Compound	System	Method	Total net spin on boron atoms [electrons]	Total net spin on carbon atoms [electrons]	Total net spin on nitrogen atoms [electrons]
cubic BN	($\mathrm{C_{N}}$ + $\mathrm{C_{N}}$) complex, q = +1, S = 1/2, approximately C_2v symmetry	PBEsol on HSE06 geometries	0.14	0.20	0.66